Calculated properties

| crystal | symmetry | theory | formation energy per atom [eV/atom] |
|---|---|---|---|
| Sc4Zn3Sn | #166 | DFT-r2SCAN | -0.5 |
| C19H17NS2 | #2 | r²SCAN+rVV10 | 0.0 |
| CsRbMgPb | Ama2 | DFT-r2SCAN | -0.2 |
| Tm3Cu4Sn4 | #12 | DFT-r2SCAN | -0.5 |
| Ca3Au4In2 | #12 | DFT-r2SCAN | -0.7 |
| La6CBi2 | Fm-3m | r²SCAN+rVV10 | -0.6 |
| Sc4CS2 | Cmmm | DFT-r2SCAN | -1.5 |
| Ag3ScSb3Se8 | #166 | DFT-r2SCAN | -0.5 |